DFT results

Calculations on the Σ17 (530)[001] symmetric tilt boundary in bcc molybdenum containing phosphorus impurities (interstitial impurity, 1.15 impurity atoms per nm²) with LAK + Landauer transport (remark: the same calculation in r2SCAN missed its lab check on pure metals' clean boundaries; may not be converged) yield a solute contribution to the specific grain boundary resistance of -0.042 fΩ m², an area-normalized resistance of 0.895 fΩ m², a mean electron reflectance of 50.8 % and a Landauer conductance per unit area of 0.5681 ×10¹⁵ S/m².